First-principles data

zinc-blende BN, C-for-N substitution adjacent to a Si-for-B substitution (CN–SiB), charge +1, spin 1/2, about C3v symmetry, nucleus: B with 4 N at 1.56 Å, 2.83 Å from the atom with the most spin, mean of 3 alike | HSE06 (remark: probably depends on the cell's size; in a test radical the isotropic part was over 25% off the all-electron value) | a<sub>iso</sub>(¹¹B): -5.09 MHz | axial part b of the boron-11 hyperfine tensor (where A∥ = a + 2b): 0.40 MHz